Computed values

| Formula | Space group | System | Functional | Result |
|---|---|---|---|---|
| KNaCd2Bi2 | P4mm | - | r2SCAN | formation energy per atom -0.37 eV atom⁻¹ |
| Fr2PdH6 | Fm-3m | at 2 GPa | RS-DDH | calculated energy band gap 5.52 eV |
| Ca2HfZrN4 | P2/m | - | HSE06 | mean Ca–neighbor distance (6 nearest neighbors) 2.485 angstrom |
| TiSnO4 | I41/amd | - | PBEsol+DMFT | largest long-lived d-shell local moment in the paramagnetic state 0.044 Bohr magnetons; largest instantaneous d-shell moment m_inst 1.216 Bohr magnetons |
| Ta2WTi2C5 | P3m1 | on the lattice of Ta2WMo2C5 | PBEsol | average DOS within approximately ±0.2 eV of the Fermi level 0.596 states/eV per atom |
| KB3S5 | P1 | +2.4% uniaxial strain along [010] | HSE06 | calculated direct gap E_g,dir 3.657 eV; strain energy 4.709 meV per atom; σ (uniaxial, tension positive) 2.936 GPa |
| K6O2S | P-31m | at 6 GPa | PBEsol0 | atomic volume 22.5 A^3/atom |
| BaSr2ZnSi2O8 | P-3m1 | -1.5% biaxial strain in the (11-20) plane | PET-OMat-S+D3(BJ) (machine-learned potential) | strain energy 4.168 meV per atom; average in-plane stress (tensile positive) -3.448 GPa |